Within r²SCAN, Ni dissolved in VN [P-6m2, #187] (Δμi ≤ 0 and vacancy E_f ≥ 0 as the only bounds on the rich limits, no limits from other compounds) (remark: this method missed its lab check) is found to have an equilibrium Ea for V-vacancy-assisted diffusion from the ground-state site, V-rich of 6.30 eV and an equilibrium activation energy Q for diffusion via V vacancies in the N-rich limit, measured from its lowest-energy site of 3.59 eV.